Crystal	Symmetry	Theory	ε_2 at 3 eV excluding the intraband (Drude) term	ε_2 at 5 eV excluding the intraband (Drude) term
Os₂Si₂Tm	I4/mmm	r²SCAN	11	9.9